DFT results

Task: estimate the r²SCAN result for the rubidium potassium magnesium hydride RbKMgH4 (space group I4mm) (pressure: 15 GPa).
Answer: lowest Γ-point phonon frequency excluding acoustic modes (imaginary reported as negative) 116.9 cm^-1, one-third of the trace of the high-frequency dielectric tensor 3.316, direction-averaged n(0) 1.821 and linear birefringence (e-ray index minus o-ray index) -0.016

Q: What does r²SCAN give for manganese trifluoride (MnF3) (space group Pm-3m)?
A: The lowest Γ-point phonon frequency excluding acoustic modes (imaginary reported as negative) is 195.8 cm^-1.

Task: estimate the GGA-PBEsol result for the Sr-Pd-In compound SrPd2In (space group P6_3/mmc) (+0.5% strain applied along the [11-20] axis).
Answer: lowest Γ-point phonon frequency excluding acoustic modes (imaginary reported as negative) 38.21 cm^-1

Q: What does GGA-PBEsol give for the Hf-Ni-Bi compound HfNiBi (space group F-43m)?
A: The lowest Γ-point phonon frequency excluding acoustic modes (imaginary reported as negative) is 136.3 cm^-1.